Simulation summary

Crystal, Symmetry, Case, Method, Remark, Result
amorphous InGaZnO4 of low density (5.24 g/cm³), -, "Zn atom (bonded to 5 O at 2.00 to 2.18 Å), defect-free, quenched sample 2", r2SCAN, "such values missed their lab check; a learned potential made the glass; the sign means little, as η is near 1", quadrupole coupling C_Q of ⁶⁷Zn -20.2 MHz; field-gradient asymmetry η 0.94
the gas-phase dissociative ionization e⁻ + IrCl(CO)3 → IrCl(CO)2⁺ + CO + 2 e⁻, -, -, CCSD(T)//ωB97X-D3(BJ), not checked against measurements, thermochemical threshold energy at 0 K 10.93 eV
the gas-phase dissociative electron attachment e⁻ + SnH2Cl2 → SnHCl2 + H⁻, -, -, CCSD(T)//ωB97X-D3(BJ), not checked against measurements, thermochemical threshold energy at 0 K 2.36 eV
the reaction CH3C(O)CHC(CH2)O* → CH3C(O)CHC(CH)O* + H* on Si-terminated CoSi2(111), -, -, RPBE//rev-vdW-DF2, not checked against measurements, reaction energy (each species adsorbed separately) 0.07 eV
4H-SiC, P63mc, "Al on Si's site next to interstitial C, 4H polytype, charge 0, spin 1/2, on the quasi-cubic site of Si, about Cs symmetry, nucleus: C with 4 Si at 1.88 to 1.91 Å, 2.72 Å from the atom with the most spin, mean of 2 alike", r2SCAN on HSE06 geometries, -, net spin on the atom (in its Voronoi cell) 0.043 electrons
amorphous indium-gallium oxide (1:1 In:Ga), -, "O atom (neighbours Ga at 1.83 Å (which has 4 O), Ga at 1.86 Å (4 O), Ga at 1.96 Å (5 O)), undefected host, quenched structure no. 3, broadening width 1 eV, energies corrected to reproduce the experimental peak in ZnO", LAK with a full core hole on r2SCAN geometries, not checked against measurements; a learned potential made the glass, peak cross-section of the O K-edge absorption (1st of 2 peaks) 1.31 Mb; peak cross-section of the O K-edge absorption (2nd of 2 peaks) 0.42 Mb
clean tungsten (110) surface, -, "H2O adsorbed on a full inhibitor layer of bis(dimethylamino)dimethylsilane (bound by SiMe2(NMe2)2 → SiC4H12N* + C2H6N*; 1.3 per nm²), 1.48 nm² supercell, gas pressure 10 Pa", transition-state theory on r2SCAN+rVV10, this method missed its lab check on layers' densities and losses, "log10 of the equilibrium fractional coverage by the intact molecule, ignoring reactions (250 °C) -8.9"
anosovite-type Ta3N5, -, Mo interstitial, HSE06, a lower state may be missing; less sure for a partly filled d or f shell; this method missed its lab check, transition level above valence band (+4/+2) 1.45 eV; transition level below conduction band (+4/+2) 0.82 eV
0.25 ML O(hcp)/Ru(0001)-(2×2), -, "Cl atom (bonded to Mo, and to 2 Ru of the surface) of intact adsorbed MoOCl4, coverage 0.99 × 10¹⁴ cm⁻²", RPBE ΔSCF on r2SCAN+rVV10 geometries, "not checked against measurements; at best metastable, as a reacted form is lower", "core-level Cl 2p3/2 binding-energy shift (relative to Cl bonded to Mo in gaseous MoOCl4, after adding the adsorbate-free surface's work function) -1.82 eV"
polar Pca2₁ phase of ZrO2 with 6.25 cat.% Sn, -, "zero stress, one Zr30Sn2O64 SQS supercell, coherent switching path through the t-phase", HSE06 on r2SCAN+rVV10 geometries, not checked against measurements, switching barrier 37.7 meV per formula unit
"aqueous In(OH)2(H2O)-AsH2 + HCl reaction (In–As cleavage, InAs cluster model)", -, "3 extra explicit H2O, [preassociated etchant] = 1 M, via initial coordination of the entering group to the metal", DLPNO-CCSD(T)/CBS//B3LYP-D4 plus ωB97M-V/SMD solvation, "this method missed its lab check; the change with temperature is unreliable; the metal has fewer neighbors than in many solids, so may react far more easily than its film; the metal may hold too few waters; ωB97M-V's barriers on metals are below measured ones", "log10 of the Eyring rate per bond in s⁻¹ (80 °C, 1 mol/L of preassociated etchant) -3.3"
reaction LaH3(g) → LaH2(g) + H(g), -, -, B2GP-PLYP-D3(BJ)//ωB97X-D3(BJ), not checked against measurements, bond dissociation energy at 0 K 2.79 eV
rutile-type TiO2 with 1 substitutional Al on the Ti sublattice and 1 interstitial Li per 16-formula-unit cell, -, "single-domain Cm phase, lowest-energy configuration sampled, clamped at its stress-free lattice, 0 K, parent rutile axes ordered a ≤ b", LDA, the same calculation in r2SCAN+rVV10 missed its lab check; the rutile cell can't hold a distortion that may lower it; undoped rutile TiO2 comes out much too soft, lowest principal static permittivity 74.6; middle principal static permittivity 86.8; highest principal static permittivity 137
gaseous CH3CCH, -, 10 Pa in 100 Pa of N2, unimolecular rate theory on ωB97M-V//PBE0-D3(BJ), this method missed its lab check on main-group rates; faster routes may be missing, log10 of an upper bound on the total one-step unimolecular decomposition rate in s⁻¹ (100 °C) -36.4; log10 of an upper bound on the total one-step unimolecular decomposition rate in s⁻¹ (200 °C) -25.3; log10 of an upper bound on the total one-step unimolecular decomposition rate in s⁻¹ (300 °C) -18.1; log10 of an upper bound on the total one-step unimolecular decomposition rate in s⁻¹ (400 °C) -13.2
the gas-phase dissociative electron attachment e⁻ + Fe(PF3) → Fe⁻ + PF3, -, -, CCSD(T)//ωB97X-D3(BJ), not checked against measurements; a ground state's spin is unsure, thermochemical threshold energy at 0 K -0.08 eV
gaseous AlMe2(OCH2CF3), -, "name: dimethyl(2,2,2-trifluoroethoxo)aluminium", binary-encounter-Bethe (BEB) theory on Hartree-Fock orbitals with an ωB97M-V threshold, not checked against measurements, "electron-impact ionization rate coefficient (Maxwellian electrons, kT = 2 eV) 1.9e-16 m³/s; electron-impact ionization rate coefficient (Maxwellian electrons, kT = 3 eV) 1.8e-15 m³/s; electron-impact ionization rate coefficient (Maxwellian electrons, kT = 5 eV) 1.4e-14 m³/s; electron-impact ionization rate coefficient (Maxwellian electrons, kT = 10 eV) 8.8e-14 m³/s"
reaction Al(CH3)Cl2* → AlCl2* + CH3* on Al-terminated γ-TiAl(110), -, -, RPBE//rev-vdW-DF2, -, activation barrier from the adsorbed reactant 0.41 eV; energy of the transition state relative to the gas-phase reactant -0.55 eV
a-HfO2 (6.7 OH/nm²), -, "inhibitor layer of hexanethiol (bound by HexSH + OH* → C6H13S* + H2O), slab cell with a surface area of 1.19 nm²", HSE06-D3(BJ)//r2SCAN+rVV10, r2SCAN+rVV10 missed its lab check on layers' densities and losses; one patch of a glass that a learned potential made; the full layer is unfavourable at 200 °C and 100 Pa, saturation coverage (until sites run out or further molecules gain over 0.8 eV less than the first) 4.2 molecules per nm²
an isolated pair of neutral K and Sr atoms, -, "lowest electronic state found, relative to the separate atoms", scalar-relativistic ωB97M-V, not checked against measurements, interaction energy (0.6 Å apart) 771.1 eV; interaction energy (0.7 Å apart) 487.9 eV; interaction energy (0.8 Å apart) 321.2 eV; interaction energy (0.9 Å apart) 214.1 eV; interaction energy (1 Å apart) 144.3 eV; interaction energy (1.1 Å apart) 100.4 eV
gaseous GaEt3, -, name: triethylgallium (TEGa), PBE0-D3(BJ)//ωB97X-D3(BJ), -, vertical ionization energy 8.55 eV
gas-phase dissociation GaMe3(SMe2) → GaMe2(SMe2) + CH3, -, -, B2GP-PLYP-D3(BJ)//ωB97X-D3(BJ), not checked against measurements, bond dissociation energy at 0 K 3.24 eV
the first transition state in the aqueous cleavage of the Ge-Ge bond of Ge(GeH3)(OH)2-GeH3 (a cluster model of germanium) by HCl, -, "3 further explicit waters, etchant at 1 mol/L, its parts already together, direct path with no adduct; at this point: Ge-Cl forms and Ge-Ge breaks", B3LYP-D4/C-PCM, -, Ge-Ge distance (bond to the leaving group) 3.422 Å; magnitude of the imaginary frequency 31 cm-1; Ge-Cl distance (forming bond) 2.219 Å; angle between the forming bond and the bond to the leaving group 167 degrees
dissociative attachment process e + Si(O)H(OH) → O + SiH(OH)⁻ in the gas phase, -, -, PBE0-D3(BJ)//ωB97X-D3(BJ), not checked against measurements, thermochemical threshold energy at 0 K 5.71 eV
Re, P63/mmc, "vacancy-mediated Ru diffusion, Re-site substitutional–vacancy pair, vacancy also on the Re site", r2SCAN, -, Bader charge of Ru (at the transition state) -0.21 e; magnetic moment of Ru (at the transition state) 0.0 μB; relaxation volume (at the transition state) -3.5 Å³; shortest Ru-Re distance (at the transition state) 2.54 Å
amorphous indium-zinc oxide (2:1 In:Zn), -, "In atom (bonded to 6 O at 2.03 to 2.32 Å), quenched sample no. 1, free of defects", HSE06 on r2SCAN geometries, "such values missed their lab check, which had only other elements; a learned potential made the glass", quadrupole coupling C_Q of ¹¹⁵In -259 MHz
GeF3 + NH2⁺ product channel in the gas-phase dissociation of GeF3(NH2)⁺, -, -, ωB97M-V//ωB97X-D3(BJ), not checked against measurements, dissociation energy at 0 K 4.15 eV
α-cristobalite SiO2(101) surface with 4.9 single silanol groups per nm², -, "O atom (in C2H8AlHfO3; bonded to Al and Hf; accepting an H bond from O) of the adsorbed product of the step Hf-O-H* + AlMe3 → Hf-O-AlMe2* + CH4 (earlier: HfCl4 binds at O-H and loses Cl as HCl, then H2O replaces the grafted group's Cl with OH, releasing HCl (three times)), coverage 0.61 × 10¹⁴ cm⁻²", PBEsol ΔSCF on r2SCAN+rVV10 geometries, not checked against measurements; the product may have lower forms, core-level O 1s binding-energy shift (relative to O bonded to 2 H in gaseous H2O) -3.75 eV
"Mo2N(001) slab (β phase, Mo/N termination) with Mo(C6H6)(NH3) adsorbed", -, -, RPBE//rev-vdW-DF2, "the same calculation in rev-vdW-DF2 missed its lab check; close to its periodic image, so may depend on the cell's size; some starts fell apart, so it may be short-lived", "formation energy (against Mo(s), CH4(g), NH3(g) and H2(g)) 7.80 eV"
"monolayer MoS2, after adsorbing 11.5 H per nm²", -, 1.40 nm² cell, r2SCAN+rVV10, "a rebuilt layer, which a real surface needn't reach", highest occupied level of the slab (relative to vacuum) -4.69 eV; lowest unoccupied level of the slab (relative to vacuum) -4.23 eV
amorphous indium-zinc oxide (1:5 In:Zn), -, "Zn atom (bonded to 4 O; 2.95 Å from the defect) at an O vacancy (charge 0; the missing O was bonded to 4 Zn; nearest metals Zn at 1.7 Å, Zn at 1.9 Å, Zn at 2.1 Å, Zn at 2.8 Å and Zn at 2.9 Å)", r2SCAN, such values missed their lab check; a learned potential made the glass; it may ionize in a larger cell, quadrupole coupling C_Q of ⁶⁷Zn 16.0 MHz; field-gradient asymmetry η 0.43
Si, -, "Ga–As complex (Ga_Si–As_Si), charge 0, atom: Si with 3 Si at 2.35 to 2.36 Å and 1 As at 2.40 Å, 2.4 Å from the defect", PBEsol ΔSCF on r2SCAN geometries, such values missed their lab check; one k-point can split like atoms by about 0.3 eV; the frozen core may make Si's shifts 10 to 20% too large, core-level Si 2p binding-energy shift (relative to the perfect crystal) 0.40 eV
"FE PbTiO3 (tetragonal, P4mm, (001) orientation) between the Co-terminated faces of two CoAl(001) electrodes shorted together", -, "17-cation-layer film, TiO2 termination, CsCl-structured CoAl strained to the film lattice, abrupt monodomain model", r2SCAN+rVV10, not checked against measurements, out-of-plane strain in the film's middle (relative to the bulk at the same in-plane lattice) -1.9 %; mean out-of-plane polar cation-anion offset in the bulk 0.41 Å